| Formula | System | Method | Remark | BE(C 1s) relative to E_vac of the surface prior to adsorption (single-line experimental calibration) [eV] |
|---|---|---|---|---|
| (101) surface of α-cristobalite SiO2 with a single-silanol density of 4.9 nm⁻² | C atom (in a molecule with no bond to the surface; bonded to 2 H, C and S) of intact adsorbed BuSH, surface coverage 0.61 nm⁻² | PBEsol ΔSCF on r2SCAN+rVV10 geometries | its lab check passed, but had no case like this | 290.99 |